Ga2Al6N6AsP (Cm)
functional: mBEEF
remark: doubtful: it includes the strain energy of another functional's geometry
ΔE_mix vs. Pm GaAl3N3As and Pm GaAl3N3P: 1.605 meV per atom